{"compound": "clean Ir(111)", "system": "surface Ir atom (bonded to 9 Ir, and to C of the adsorbate; 0.1 Å above the adsorbate-free surface's top heavy atom; one of 2 alike) beside the adsorbed product of the step Ru(EtCp)2 → C14H17Ru* + H* (Ru(EtCp)2 dissociates at a C-H bond of an ethyl's CH3), surface concentration Γ = 0.98 nm⁻²", "method": "PBEsol ΔSCF on r2SCAN+rVV10 geometries", "remark": "its lab check passed, but had no case like this; the product may have lower forms", "Ir 4f7/2 BE (vs. EF, one-point calibration to experiment) [eV]": 60.46, "Ir 4f7/2 CLS relative to the substrate component [eV]": -0.34}